DFT results

crystal & case & theory & mean Bader charge on Ba atoms [e] & mean Bader charge on Zr atoms [e] & mean Bader charge on O atoms [e] \\
\hline
antipolar orthorhombic (Pbca) ZrO$_{2}$ doped with 6.25 cat.% Ba, charge-compensated by oxygen vacancies on 3.12% of the O sites & in-plane lattice fixed to the polar phase's (001) plane at -2% biaxial strain, most stable orientation of this phase, one Zr$_{30}$Ba$_{2}$O$_{62}$ special quasirandom structure & r2SCAN+rVV10 & 1.54 & 2.67 & -1.34 \\